First-principles data

1. InGa$_{2}$Al$_{3}$P$_{6}$ (Cm): r2SCAN (remark: doubtful: it includes the strain energy of another functional's geometry) energy relative to the composition-weighted average of GaAlP$_{2}$ and InAlP$_{2}$ in their R3m forms -1.985 meV per atom